Simulation summary

[r2SCAN+SOC] Ni4Sn5Ge3 (space group P-43m), +1.6% uniaxial strain along [001]: computed band gap = 0.00 eV
[HSE06 hybrid DFT] monoclinic Ge2Te5 (space group C2/m, #12): computed band gap = 0.36 eV
[r2SCAN meta-GGA] TiVNi2Si4 (space group P4/mmm) (remark: without LO-TO splitting): maximum zone-center phonon frequency (no LO-TO splitting) = 411 cm⁻¹
[DFT (PBEsol)] orthorhombic Ta2AlLuO8 (space group Imm2, #44): computed direct gap Eg,dir = 2.760 eV
[TM] monoclinic Hg3S2Se (space group C2/c, #15): effective mass of electrons = 0.34 m₀
[PET-MAD-S 1.6 (machine-learned potential)] monoclinic Al4GaBN6 (space group Cm, #8) (remark: without LO-TO splitting): maximum zone-center phonon frequency (no LO-TO splitting) = 979 cm⁻¹
[DFT-LDA] orthorhombic NiCa2P (space group Amm2, #38): computed band gap = 0.00 eV
[DFT-LDA] tetragonal RuV (space group P4/mmm, #123): density of electronic states g(E) within roughly 0.2 eV on either side of the Fermi level = 1.542 states/eV per atom, Fermi velocity averaged over the Fermi surface = 3.174 10⁵ m/s
[r2SCAN+rVV10] tetragonal Au5V (space group P4/mmm, #123) (remark: not the ground state; doubtful): computed band gap = 0.00 eV
[r2SCAN meta-GGA] tetragonal SnCo2Zr (space group I4/mmm, #139): a = 4.427 angstrom, unit cell dimension c = 6.263 angstrom, crystal density = 8.870 g/cm3, average nearest-neighbour interatomic distance = 2.711 angstrom, average distance from Zr to its 8 nearest neighbors = 2.711 angstrom [observed: SnCo2Zr (AlCu2Mn type, Fm-3m): density = 8.99 g/cm³ (X-ray density)]
[r2SCAN meta-GGA] monoclinic Al2In2N3As (space group Pm, #6): density of electronic states g(E) within roughly 0.2 eV on either side of the Fermi level = 0.111 states/eV per atom
[r2SCAN meta-GGA] tetragonal Zn2MgO3 (space group I4/mmm, #139), +0.8% biaxial strain parallel to (001): strain perpendicular to the (001) plane = -0.763 %
[HSE06 hybrid DFT] monoclinic AlGa3P3N (space group Pm, #6): crystal density = 4.047 g/cm3, average nearest-neighbour interatomic distance = 2.161 angstrom, a = 6.037 angstrom, lattice parameter b = 3.648 angstrom, unit cell dimension c = 6.393 angstrom, β angle of the conventional unit cell = 90.54 °
[DFT (PBEsol)] rhombohedral Bi2BaNa4 (space group R-3m, #166): GH = 13.90 GPa, E_Hill = 34.33 GPa, single-crystal elastic constant C11 = 47.46 GPa, single-crystal elastic constant C12 = 12.49 GPa, single-crystal elastic constant C13 = 10.97 GPa, single-crystal elastic constant C33 = 33.62 GPa
[HSE06 hybrid DFT] trigonal Al3BP3Sb (space group P3m1, #156): wavenumber of the lowest-lying optical phonon at the Brillouin zone centre (negative if imaginary) = 42.52 cm⁻¹
[DFT (PBEsol)] CdZn3Se2STe (space group Cm): bulk modulus = 59 GPa
[r2SCAN meta-GGA] orthorhombic ZnPd2Cr (space group Fmmm, #69): longitudinal wave speed cL in a polycrystal = 4.862 km/s, polycrystalline shear wave velocity = 2.454 km/s, elastic Debye temperature θD = 336.3 K
[PET-OMAD-S+D3(BJ) (machine-learned potential)] MgHg2Zn3S6 (space group P3m1): single-crystal elastic constant C44 = 16.98 GPa, Voigt-Reuss-Hill Poisson ratio ν_VRH = 0.365, longitudinal wave speed cL in a polycrystal = 4.271 km/s, polycrystalline shear wave velocity = 1.966 km/s, elastic Debye temperature θD = 239.0 K
[DFT (PBEsol)] triclinic Cu2BeGeTeSe3 (space group P1, #1): GH = 32.93 GPa, E_Hill = 85.30 GPa, highest Gamma-point phonon wavenumber of the calculated cell = 478.6 cm⁻¹, alloy formation enthalpy from the I-4 parent compounds BeCu2GeTe4 and BeCu2GeSe4 = 12.99 meV/atom, Voigt-Reuss-Hill Poisson ratio ν_VRH = 0.295, longitudinal wave speed cL in a polycrystal = 4.481 km/s
[rVV10] trigonal MoNbSe3Te (space group P3m1, #156): density of electronic states g(E) within roughly 0.2 eV on either side of the Fermi level = 0.562 states/eV per atom
[r2SCAN-L] monoclinic Na2K2GeO4 (space group C2/m, #12): computed band gap = 1.04 eV
[PET-OMat-S (machine-learned potential)] trigonal Nb3TaC2As2 (space group P3m1, #156) (remark: without LO-TO splitting): maximum zone-center phonon frequency (no LO-TO splitting) = 610 cm⁻¹
[PET-OMat-S (machine-learned potential)] rhombohedral Ga5PAs3Sb (space group R3m, #160), ε = +2.25% along [11-20], all other strain components zero (remark: without LO-TO splitting): maximum zone-center phonon frequency (no LO-TO splitting) = 332 cm⁻¹
[r2SCAN meta-GGA] monoclinic Al2Li2SSe3 (space group C2, #5): mean atomic volume = 22.3 Å³ per atom